DFT results

1. V-Pd compound VPd3 (P6_3/mmc), (0001) surface, 6.6 Å film: PBEsol specific surface energy 1.86 J/m2
2. bismuth indium selenide (BiInSe3) (Pnma), (010) surface, 6.1 Å film: PET-MAD-S 1.6 (machine-learned potential) specific surface energy 0.44 J/m2
3. molybdenum vanadium carbide (MoVC2) (P-3m1), (10-10) surface, 7.4 Å film: LDA specific surface energy 2.45 J/m2
4. Zr5Ru (P4/mmm), (110) surface, 6.9 Å film: PET-OMAD-S (machine-learned potential) specific surface energy 1.56 J/m2
5. ordered AlP0.5Sb0.5 (R3m), (11-20) surface, 10.3 Å film: MACE-MPA-0+D3(BJ) (machine-learned potential) specific surface energy 0.74 J/m2
6. Ba-Pt-Zn compound BaPtZn3 (Cmc2_1), (010) surface, 12.0 Å film: HISS (remark: doubtful: it includes the strain energy of another functional's geometry) specific surface energy 0.54 J/m2
7. Mg-Ta-Ru compound MgTaRu2 (Fm-3m), (110) surface, 6.6 Å film: PET-OMAD-S (machine-learned potential) specific surface energy 2.43 J/m2
8. In2AlN2P (Imm2), (010) surface, 7.5 Å film: mBEEF (remark: doubtful: it includes the strain energy of another functional's geometry) specific surface energy 0.35 J/m2
9. ordered Mg0.2Cd0.6Zn0.2Te (R3m), (11-20) surface, 9.0 Å film: LDA (remark: doubtful: it includes the strain energy of another functional's geometry) specific surface energy 0.40 J/m2
10. scandium rhodium platinum boride (Sc2Rh4Pt2B) (I4/mmm), (101) surface, 9.2 Å film: SevenNet-0 (machine-learned potential) specific surface energy 1.36 J/m2
11. RbAgS3 (C2/c), (001) surface, 14.0 Å film: r²SCAN specific surface energy 0.14 J/m2
12. Ti-Al compound TiAl2 (Pmmn), (100) surface, 7.7 Å film: LDA (remark: doubtful: it includes the strain energy of another functional's geometry) specific surface energy 1.63 J/m2
13. Zr-Ti-In compound Zr4TiIn3 (I4/mmm), (100) surface, 8.7 Å film: PBEsol specific surface energy 1.56 J/m2
14. strontium carbonate (Ama2), (110) surface, 10.7 Å film: HISS (remark: doubtful: it includes the strain energy of another functional's geometry) specific surface energy 0.33 J/m2
15. Sc6RuCo (I4/mmm), (100) surface, 8.9 Å film: MACE-MPA-0 (machine-learned potential) specific surface energy 1.15 J/m2
16. silver tin indium selenide (AgSnInSe3) (Cmcm), (010) surface, 13.4 Å film: r²SCAN+rVV10 specific surface energy 0.31 J/m2
17. MgCd2S3 (Immm), (001) surface, 11.3 Å film: r²SCAN+rVV10 (remark: doubtful: it includes the strain energy of another functional's geometry) specific surface energy 0.92 J/m2
18. Ti5In6 (Immm), (001) surface, 6.6 Å film: r²SCAN specific surface energy 1.38 J/m2
19. Mo-Co-Al compound MoCo3Al2 (P4/mmm), (110) surface, 3.9 Å film: MACE-MPA-0 (machine-learned potential) specific surface energy 2.28 J/m2
20. iridium platinum germanide (IrPtGe4) (I4_1/amd), (110) surface, 4.2 Å film: r²SCAN specific surface energy 1.00 J/m2
21. SrZrPt2 (P4/mmm), (110) surface, 12.0 Å film: rMS-RPBEl (remark: doubtful: it includes the strain energy of another functional's geometry) specific surface energy 0.83 J/m2
22. Y-Rh-Zn compound YRh2Zn4 (P4_2/mnm), (001) surface, 10.3 Å film: PBEsol specific surface energy 1.45 J/m2
23. LaNi3Zn2 (Cmcm), (110) surface, 18.4 Å film: MACE-MPA-0 (machine-learned potential) specific surface energy 1.12 J/m2
24. Ba-Ag-In compound Ba2AgIn2 (C2/m), (010) surface, 7.8 Å film: PET-OMAD-S (machine-learned potential) specific surface energy 0.51 J/m2
25. Pd3Sn4 (R-3m), (10-11) surface, 3.7 Å film: PBEsol specific surface energy 0.84 J/m2
26. strontium scandium oxide (Sr2Sc2O5) (C2/m), (010) surface, 8.2 Å film: PBEsol specific surface energy 1.02 J/m2
27. Sr-Ir-In compound SrIrIn2 (Cmcm), (001) surface, 8.0 Å film: PBEsol specific surface energy 0.98 J/m2
28. HNiOCl (P6_3mc), (11-20) surface, 8.3 Å film: HISS (remark: doubtful: it includes the strain energy of another functional's geometry) specific surface energy 0.37 J/m2
29. rubidium aluminum sulfide (RbAlS2) (Ama2), (110) surface, 5.2 Å film: SevenNet-0+D3(BJ) (machine-learned potential) specific surface energy 0.57 J/m2
30. HfPdCuSi2 (I-4m2), (100) surface, 5.6 Å film: r²SCAN specific surface energy 2.00 J/m2
31. ordered In0.5Ga0.5Te (I4/mcm), (101) surface, 7.8 Å film: HSE06 (remark: doubtful: it includes the strain energy of another functional's geometry) specific surface energy 0.33 J/m2
32. niobium cobalt boride (NbCo2B2) (Cmc2_1), (010) surface, 9.5 Å film: PBEsol specific surface energy 3.48 J/m2